r2SCAN+rVV10 gives Fe_4 on bare Si(100)-p(2×2) with tilted (buckled) dimers (lowest form found, unreacted with the surface) (remark: this method missed its lab check; an atom lies within the surface; the lowest form lies wholly beneath the top layer; the intact adatom is only metastable; rests on an intact structure that is metastable against reacting with the surface; its magnetic state differs between methods; the flat form isn't level) a binding energy per atom relative to isolated adatoms (positive = bound) of 0.30 eV.

GGA-PBEsol predicts that Pd_3 on α-cristobalite SiO<sub>2</sub>(101) with 4.9 F/nm² (lowest form found, unreacted with the surface) (remark: the same calculation in r2SCAN+rVV10 missed its lab check; an atom lies within the surface; a cluster changed between flat and heaped in this method; the flat form isn't level) has a binding energy per atom relative to isolated adatoms (positive = bound) of 0.75 eV and a dissociation energy for loss of one atom as an isolated adatom of 1.57 eV.

rev-vdW-DF2 predicts that Pt_4 cluster on monolayer MoTe<sub>2</sub> (lowest form found, unreacted with the surface) (remark: the same calculation in r2SCAN+rVV10 missed its lab check) has a binding energy per atom relative to isolated adatoms (positive = bound) of 0.55 eV, a dissociation energy for loss of one atom as an isolated adatom of 1.34 eV, an E/atom above the bulk metal of 1.84 eV and an energy required to break up into separate 2- and 2-atom clusters on the surface of 2.26 eV.

r2SCAN+rVV10 predicts that an adsorbed rhenium cluster of 2 atoms on clean ZrN(100) (lowest form found, unreacted with the surface) (remark: this method missed its lab check) has a binding energy per atom relative to isolated adatoms (positive = bound) of 0.77 eV, a dissociation energy for loss of one atom as an isolated adatom of 1.54 eV, an E/atom above the bulk metal of 2.98 eV and an energy released per atom on forming the adsorbed cluster from free gas-phase atoms (positive if exothermic) of 4.98 eV.

r2SCAN+rVV10 gives a cluster of 2 iron atoms on a bare (10-10)-oriented wurtzite ZnO substrate (lowest form found, unreacted with the surface) (remark: this method missed its lab check; rests on an intact structure that is metastable against reacting with the surface) a binding energy per atom relative to isolated adatoms (positive = bound) of 0.27 eV, a dissociation energy for loss of one atom as an isolated adatom of 0.54 eV, an E/atom above the bulk metal of 1.99 eV and an energy released per atom on forming the adsorbed cluster from free gas-phase atoms (positive if exothermic) of 2.90 eV.

r2SCAN+rVV10 predicts that the Mg_n cluster (n = 3) adsorbed on a 1T-phase PtSe<sub>2</sub> monolayer (lowest form found, unreacted with the surface) (remark: this method missed its lab check; rests on an intact structure that is metastable against reacting with the surface) has a binding energy per atom relative to isolated adatoms (positive = bound) of 0.10 eV, a dissociation energy for loss of one atom as an isolated adatom of 0.30 eV, an E/atom above the bulk metal of 0.73 eV and an energy released per atom on forming the adsorbed cluster from free gas-phase atoms (positive if exothermic) of 1.09 eV.

RPBE predicts that an adsorbed tin cluster of 5 atoms on clean RuO<sub>2</sub>(110) (lowest form found, unreacted with the surface) (remark: the same calculation in r2SCAN+rVV10 missed its lab check; the slab's magnetism may be an artefact) has a binding energy per atom relative to isolated adatoms (positive = bound) of -0.23 eV, a dissociation energy for loss of one atom as an isolated adatom of -0.21 eV and an energy released per atom on forming the adsorbed cluster from free gas-phase atoms (positive if exothermic) of 3.05 eV.

GGA-PBEsol gives a 4-atom Mg cluster on bare tetragonal W2N(001), of the β-Mo2N type (lowest form found, unreacted with the surface) (remark: the same calculation in r2SCAN+rVV10 missed its lab check; a larger cell may hold a lower, longer shape; the surface is metastable, as it has a lower form) a binding energy per atom relative to isolated adatoms (positive = bound) of 0.27 eV, a dissociation energy for loss of one atom as an isolated adatom of 0.50 eV, an E/atom above the bulk metal of -0.64 eV, an energy released per atom on forming the adsorbed cluster from free gas-phase atoms (positive if exothermic) of 2.36 eV and an energy required to break up into separate 2- and 2-atom clusters on the surface of 0.70 eV.